DFT results

compound	space group	theory	bare plasma frequency ωpl [eV]	r.m.s. Fermi speed [×10⁵ m/s]	ρ0λ product [×10⁻¹⁶ Ω m²]	minimum plasma energy ħω_p [eV]	maximum plasma energy ħω_p [eV]	figure of merit ρλ along the optimal transport axis [×10⁻¹⁶ Ω m²]
CdPt2LiH	P4/mmm, #123	DFT (r2SCAN)	6.69	10.5	11.9	6.68	6.69	11.9